compound  space group  system  functional  remark  surface energy [J/m²]
Ti3O  P6222  (10-12) surface  r²SCAN  -  2.13
ZnWN2  P63/mmc  (0001) surface  r²SCAN  may be polar  2.11
CsCoGaRuO6  C2221, No. 20  (0 0 1) face  r2SCAN+rVV10  -  0.41
chalcopyrite magnesium silicon nitride  I-42d, No. 122  (1 1 0) face  r²SCAN  -  2.26
Ba4Pt2Bi  I-42d, No. 122  (1 1 0) face  r2SCAN+rVV10  -  0.54
CaLaLuO2F4  P3m1, No. 156  (0001) face  r²SCAN  -  0.41
Be2GeTe4  I-42m  (101) surface  r2SCAN+rVV10  -  0.45
molybdenum trioxide  R3c, No. 161  (10-14) face  r²SCAN  -  0.63